Calculations on the band of the Si-H stretch of SiH2 bonded to two Si (the lower in wavenumber of 2 such; one mode per cell) at the reacting site before the step H* + H* → H2(g) (with one atom from each of two neighbouring top atoms that aren't dimerised (SiH-H and GeH-H); each site atom also has an outer H) on hydrogen-terminated Si(001) 2×1 surface (simulation cell of 2.4 nm²) with rev-vdW-DF2 yield a harmonic wavenumber of 2091 cm-1.
With HISS, we obtain for P replacing O (P(O)) in ZnGaInO4 (space group P2/m) (no cation disorder, O site with first shell of 3 In + 1 Zn at mean distance 2.12 Å, net spin moment 1 μB in charge state +4 and 0 μB in charge state +3) (remark: it has rearranged away from the named sites; one charge is never the lowest (negative U); an unsure charge correction; one vibration describes it poorly; such values missed their lab check) a Huang Rhys factor (charge +4, from the geometry of charge +3) of 63, an effective phonon energy (charge +4, along the +4/+3 configuration coordinate) of 20 meV, a Huang Rhys factor (charge +3, from the geometry of charge +4) of 49, an effective phonon energy (charge +3, along the +4/+3 configuration coordinate) of 20 meV and an emission width at 0 K (hole capture at charge +3) of 0.42 eV.
With r2SCAN+rVV10, we obtain for the reaction C4H7O2* + H2 → nPrCOOH + H* at a full inhibitor layer of butanoic acid (bound by nPrCOOH + NH2* → C4H7O2* + NH3; 4.3 per nm²) on amorphous Si3N4 with 4.3×10¹⁴ cm⁻² NH2 and 4.3×10¹⁴ cm⁻² NH (supercell area of 1.16 nm²) (remark: one patch of a glass that a learned potential made; the slab has a lower form) a H-O distance at the transition state (a bond that the reaction forms) of 1.27 Å, a H-Si distance at the transition state (a bond that the reaction forms) of 1.74 Å, a H-H distance at the transition state (a bond that the reaction breaks) of 0.96 Å, a O-Si distance at the transition state (a bond that the reaction breaks) of 1.80 Å, a lower bound on the transition state's imaginary frequency of 840 cm-1 and a zero-point correction to the transition-state energy (relative to the separated reactants) of 0.13 eV.
Calculations on interstitial H next to interstitial H in monoclinic ZrO2 (space group P21/c) (charge -1, spin 1/2, about C1 symmetry, nucleus: Zr with 7 O at 2.05 to 2.28 Å, 5.72 Å from the atom with the most spin) with DD-PBE0 on HSE06 geometries (remark: hardly checked against measurements for such a metal; this charge is never the stable one; the orbital term is left out, and may be large; the isotropic part lacks core polarization) yield an axial ⁹¹Zr hyperfine coupling b (A∥ = a + 2b) of 0.33 MHz.